{"compound": "YAg2Zn2", "space_group": "I4/mmm, no. 139", "method": "r2SCAN-L", "density of states within about 0.2 eV of the Fermi energy [states/eV per atom]": 0.530}
{"compound": "NbRu5", "space_group": "Cmmm, no. 65", "method": "DFT-PBEsol", "density of states within about 0.2 eV of the Fermi energy [states/eV per atom]": 1.028, "Hill-averaged shear modulus GH [GPa]": 144.9, "E_VRH [GPa]": 374.9, "νH": 0.294, "aggregate compressional wave velocity VP [km/s]": 6.489, "isotropic aggregate VS [km/s]": 3.506}
{"compound": "Sc2TiCu3", "space_group": "Cmmm", "method": "DFT-HSE06", "density of states within about 0.2 eV of the Fermi energy [states/eV per atom]": 0.499, "spin polarisation of the electronic states near the Fermi level [%]": -10.58, "max. atomic spin moment ms [μB]": 1.366}
{"compound": "ZnBiCl", "space_group": "Cmcm", "method": "rVV10", "density of states within about 0.2 eV of the Fermi energy [states/eV per atom]": 0.039}
{"compound": "Ti2ZrVGe2", "space_group": "P-4m2", "system": "-0.5% biaxial strain in the (001) plane", "method": "r2SCAN+rVV10", "density of states within about 0.2 eV of the Fermi energy [states/eV per atom]": 0.844}
{"compound": "Cs2CuPbF6", "space_group": "Fm-3m, no. 225", "system": "at the lattice parameters of Cs2AgPbF6", "method": "LDA+U", "density of states within about 0.2 eV of the Fermi energy [states/eV per atom]": 0.367, "spin polarisation of the electronic states near the Fermi level [%]": -100, "max. atomic spin moment ms [μB]": 0.686}
{"compound": "V2WSi2", "space_group": "P4/mbm", "method": "DFT (LDA)", "remark": "doubtful: the average over energy may be far from the value at the Fermi level itself, and can even change the other way", "density of states within about 0.2 eV of the Fermi energy [states/eV per atom]": 0.834}
{"compound": "Ti3Mn2Fe", "space_group": "P4/mmm", "system": "-1.5% biaxial strain in the (001) plane", "method": "LDA (VWN)", "density of states within about 0.2 eV of the Fermi energy [states/eV per atom]": 0.870, "max. atomic spin moment ms [μB]": 0.000}